First-principles data

WMoS3Te (Pm)
functional: PET-OMat-S+D3(BJ) (machine-learned potential)
shear modulus (Hill average): 31.66 GPa
Young's modulus (Hill average): 79.55 GPa
Poisson's ratio (Hill average): 0.257

ZrIrSb (P-42m)
functional: PET-OMat-S (machine-learned potential)
bulk modulus: 137 GPa

MgScSe2 (R3m), chlorine incorporated on the selenium sublattice (site 1 of 2), 1/14 substitution
functional: PET-OMAD-S (machine-learned potential)
substitution energy: 0.46 eV

Fe6Ni8AlGa (Cmmm)
functional: MACE-MPA-0 (machine-learned potential)
formation energy: -0.15 eV/atom

Sc3TiCo16Au4 (P-43m)
functional: PBEsol
formation energy: -0.20 eV/atom

NiCu3Al6 (P3m1)
functional: HSE06
density of states within about 0.4 eV of the Fermi level: 0.193 states/eV per atom

SrRuCoAs2 (I-4m2), neutral ruthenium on the cobalt site, 25-atom cell, μi = μi(pure element)
functional: PET-OMat-S (machine-learned potential)
formation energy: -0.09 eV

SrRhGa(101) (P4/nmm), slab thickness = 7.5 Å
functional: HSE06
work function: 3.45 eV

VNi2Al (P4/mmm), neutral vanadium on the nickel site, periodic cell with 32 atoms
functional: HSE06
density of states within about 0.4 eV of the Fermi level: 0.590 states/eV per atom

Hf3NbN4 (C2/c)
functional: PBEsol
volume: 11.1 Å³/atom

SrPdNiAl5 (Imm2), (100) surface, 10.1 Å film
functional: r²SCAN+rVV10
surface energy: 1.53 J/m2

Ni2AuAgSn4 (C2/m), (010) surface, 8.2 Å film
functional: r2SCAN
mean distance to the nearest neighbour: 2.581 Å
distance between the film's outermost nuclei: 6.299 Å
shortest distance between two atoms: 2.527 Å